| compound | system | functional | remark | initial-state adsorption energy ΔE_ads (negative if energetically favourable) [eV] | final-state energy with the by-product desorbed, referenced to the isolated reactants [eV] | ΔE (separated reactants → adsorbed products, before desorption) [eV] | gaseous product desorption energy [eV] |
|---|---|---|---|---|---|---|---|
| α-cristobalite SiO2(101) with a single-silanol surface concentration of 4.9 × 10¹⁴ cm⁻² | reaction O-InMe2* + MeOH → O-InMe(OMe)* + CH4 (co-reactant's ligand exchange; following O-H* + InMe3 → O-InMe2* + CH4; the grafted In is bonded to one O and one OH of the surface), in-plane supercell area of 1.63 nm² | r2SCAN+rVV10 | not checked against measurements | -0.93 | -0.99 | -1.12 | 0.12 |